An I atom (in H2ISi; bonded to Si, and to 3 Cu of the surface) of reacted SiH2I2 (split into H2ISi (on Cu) and I (on Cu)) on clean Cu(111) surface (coverage 1.14 per nm²) was studied in r2SCAN+rVV10 (remark: other products may be lower), where its d_I-Si equals 2.79 Å, its shortest adsorbate–surface I–Cu distance equals 2.75 Å, its longest I–Cu(surf) bond length equals 2.86 Å and its height z (z = 0 at the top heavy atom of the adsorbate-free surface) equals 2.4 Å.
Within r2SCAN+rVV10, an I atom (bonded to Si) of intact adsorbed SiH2I2 on bare Si(100), with buckled dimers (p(2×2)) (coverage 0.85 per nm²) (remark: at best metastable, as a reacted form is lower) is found to have a d_I-Si of 2.43 Å and a height z (z = 0 at the top heavy atom of the adsorbate-free surface) of 3.6 Å.